First-principles data

crystal, space group, case, method, result
AlGaIn2Se4, I-42m, -, MS2, density of states N(E) averaged over approximately E_F ± 0.4 eV 0.113 states/eV per atom; enthalpy of mixing ΔH_mix from the I4/mcm end members InGaSe2 and InAlSe2 -0.415 meV/atom
BiInO2Y6, Fm-3m, -, DFT (PBEsol), density of states N(E) averaged over approximately E_F ± 0.4 eV 0.825 states/eV per atom
MoS2Se6Ti2W, Pmm2, +2% (010) biaxial strain, DFT-LDA, density of states N(E) averaged over approximately E_F ± 0.4 eV 0.609 states/eV per atom
Ca2IrPtZn, Cm, -, hybrid DFT (HSE06), density of states N(E) averaged over approximately E_F ± 0.4 eV 0.255 states/eV per atom
CaPt2Sc, Amm2, -, BEEF-vdW, density of states N(E) averaged over approximately E_F ± 0.4 eV 0.544 states/eV per atom
ordered TaSb0.25As1.75, P1, -, DFT (r2SCAN), density of states N(E) averaged over approximately E_F ± 0.4 eV 0.110 states/eV per atom; enthalpy of mixing ΔH_mix from the C2/m end members TaAs2 and TaSb2 18.23 meV/atom
Rh (metallic rhodium), Fm-3m, -, rSCAN, density of states N(E) averaged over approximately E_F ± 0.4 eV 1.370 states/eV per atom
FeNi4Pt4, I4/mmm, -, hybrid DFT (HSE06), density of states N(E) averaged over approximately E_F ± 0.4 eV 0.354 states/eV per atom; spin polarization P close to the Fermi level -42.14 %; max. atomic spin moment m_s 3.675 μ_B